When orthorhombic MgZrCo in #63 (pressure: 3 GPa) is calculated with r²SCAN+rVV10, the V/N is 17.6 Å^3/atom.

When Sn4STe3 in R-3m (+2% uniaxial strain along [11-20]) is calculated with PET-OMAD-S (machine-learned potential) (remark: without LO-TO splitting), the ω$_{max}$(Γ) is 178 cm^-1.